Calculated properties

ωB97M-V//r2SCAN+rVV10 run on GaN(0001), with three F for every four top Ga atoms, ligand transfer F* + SiHCl(CH3)2 → Cl* + SiHF(CH3)2, which hands Cl to a top Ga atom (originally bonded to 3 N and 3 F), 1.40 nm² cell (remark: r2SCAN+rVV10 missed its lab check on barriers; a barrierless path may exist; a higher saddle may lie on the way; the polar slab has an unscreened field) finished: barrier height measured from the adsorbed state = 0.38 eV, ETS relative to the separated reactants = -0.99 eV, ETS − E_products(ads) = 0.95 eV
hybrid DFT (HSE06) run on N adatom defect on a suspended 1T-ZrSe2 monolayer finished: highest thermodynamically stable charge state = 1 e, lowest accessible stable charge state q = 0.00 e